* 1T-RhTe2: r2SCAN+rVV10, harmonic lowest phonon among the waves that double the cell (negative if imaginary) by r2SCAN 32 cm⁻¹, highest phonon at Γ without the LO shift by r2SCAN 193 cm⁻¹, lowest optical phonon at Γ (negative if imaginary) by r2SCAN 118 cm⁻¹, mean phonon frequency by r2SCAN 128 cm⁻¹, zero-point energy by r2SCAN 23.8 meV per atom, ratio of the lowest phonon gap's upper edge to its lower (1 if there is no gap) by r2SCAN 1.07